Ti6NiS2 (space group P-62m, no. 189) by r2SCAN meta-GGA => density 5.222 g/cm³, mean distance to the nearest neighbour 2.500 Å, lattice constant a 6.694 Å, lattice constant c 3.360 Å, mean distance from the Ni site to its 6 nearest neighbours 2.393 Å
NaTlMnH6 (space group F-43m, no. 216) by DFT (PBEsol) (remark: not the ground state) => volume 11.6 Å³ per atom
BaAg2PbSSe3 (space group Cm, no. 8) by DFT-LDA => density of states within about 0.2 eV of the Fermi level 0.548 states/eV per atom
Si2H2Cl4 (space group P21/c, no. 14), uniaxially strained by +0.5% along [001] by LAK (remark: doubtful) => hole mass (harmonic mean over directions) 6.361 m_e
SbTeSe3 (space group P21/m), at 3 GPa by HSE06 hybrid DFT => calculated band gap 0.00 eV
Mn3Fe4 (space group I4/mmm, no. 139) by MEAM (force field) => lowest optical phonon at the zone centre (negative if imaginary) 113.3 cm⁻¹
ScBiGa2O6 (space group P-3), on the lattice of YScGa2O6 by DD-RSH-CAM => calculated band gap 4.61 eV
HgCu5 (space group P-62m, no. 189) by r2SCAN meta-GGA => bulk modulus 137 GPa
TaV2S4Se2 (space group P3m1, no. 156) by rev-vdW-DF2 => volume 19.2 Å³ per atom
NbMo (space group C2/m) by r2SCAN meta-GGA => energy of formation -0.11 eV per atom
Sc4CoAu2Ga (space group R-3m) by DFT-LDA => calculated band gap 0.00 eV
Mg5HgS4Te2 (space group P3m1, no. 156) by CAM-B3LYP => calculated smallest direct gap 3.980 eV